Computed values

Formula; Symmetry; System; Theory; Remark; Result
clean Au(111) slab; -; etch step CHF3(g) → CHF2 (on 1 Au) + F (on 2 Au) (CHF3 breaking its C-F bond), simulation cell with a 1.16 nm² cross-section parallel to the surface; transition-state theory on r²SCAN+rVV10; "not checked against measurements; a structure isn't fully relaxed"; "log10 of the rate per empty site in s⁻¹ for gas-phase reactant at 1 Torr crossing the barrier at 25 °C -35.9; log10 of the rate per empty site in s⁻¹ for gas-phase reactant at 1 Torr crossing the barrier at 250 °C -19.1; log10 of the rate per empty site in s⁻¹ for gas-phase reactant at 1 Torr crossing the barrier at 600 °C -10.0; log10(k/s⁻¹) from the adsorbed state at 25 °C -29.2; log10(k/s⁻¹) from the adsorbed state at 250 °C -11.2"
cubic carbon; Fd-3m, No. 227; F interstitial (F_i), neutral charge state, 1 unpaired electron, defect concentration 1 × 10²⁰ cm⁻³; r²SCAN + T-matrix and Boltzmann transport; "this method missed its lab check; leaves out scattering by the defect's spin or reorientation; rough, as an atom is too loosely held to be harmonic"; "mode-averaged phonon-defect scattering rate at 4 THz with only the interatomic force constants (IFCs) perturbed 1.0 ns⁻¹; mode-averaged phonon-defect scattering rate at 6 THz with only the interatomic force constants (IFCs) perturbed 13 ns⁻¹; mode-averaged phonon-defect scattering rate at 8 THz with only the interatomic force constants (IFCs) perturbed 250 ns⁻¹; mode-averaged phonon-defect scattering rate at 12 THz with only the interatomic force constants (IFCs) perturbed 110 ns⁻¹; mode-averaged phonon-defect scattering rate at 16 THz with only the interatomic force constants (IFCs) perturbed 100 ns⁻¹; mode-averaged phonon-defect scattering rate at 24 THz with only the interatomic force constants (IFCs) perturbed 99 ns⁻¹"
bare Si(100) slab with p(2×2) dimer buckling; -; "surface Si atom (bonded to 3 Si, and to Br and Ti of the adsorbate; 0.6 Å below the adsorbate-free surface's top heavy atom; one of 2 alike) beside reacted TiBr4 (split into Br3Ti (on Si) and Br (on Si)), coverage = 0.85/nm2"; PBEsol ΔSCF on r²SCAN+rVV10 geometries; "its lab check passed, but had no case like this; other products may be lower"; "Si 2p3/2 XPS peak position on a binding-energy scale zeroed at the adsorbate-free surface's vacuum level and calibrated with one measured line 105.05 eV; ΔBE(Si 2p3/2) vs. the substrate peak 0.71 eV"
XeF2 on 1 ML H-capped 4H-SiC(0001) (one H atop each top Si); -; coverage 1.02 per nm², reacted: split into Xe (unbound), HF (with H from the surface, unbound) and F (on Si), 2 Xe-F bonds opened; r²SCAN+rVV10; "not checked against measurements; other products may be lower"; E_ads for reactive adsorption from the gas phase (negative if exothermic) -5.93 eV